First-principles data

tetragonal Mo₅B₃ (No. 140), interstitial P
functional: DFT (r2SCAN)
change of the cell's net moment with one P atom added: 0.00 μB

PbCu7In8S16 (I-4)
functional: r2SCANh
formation energy: -0.6 eV/atom